Task: estimate the r2SCAN+rVV10 result for tetragonal Nb3Ag (P4/mmm).
Answer: shear modulus μ 51 GPa and E-modulus 139 GPa

Q: What does r²SCAN give for ilmenite-type KSbO3?
A: The total magnetic moment per atom is 0.00 Bohr magnetons per atom.

Task: estimate the r2SCAN, for the best-conducting or the mean polarisation result for hexagonal Tl2NbS2 (P6_3/mmc) (remark: above a zero of ε1 at 2.43 eV that is too damped to count).
Answer: Epl of the lowest plasmon mode (best-conducting or average polarization) 4.08 eV

Q: What does r2SCAN+rVV10 give for rhombohedral Si2OS3 (R-3)?
A: The shear modulus μ is 14 GPa and the E-modulus is 36 GPa.